Calculated properties

| formula | space group | method | ΔEf [eV per atom] |
|---|---|---|---|
| Ca₆AgZn intermetallic | #139 | r2SCAN | -0.13 |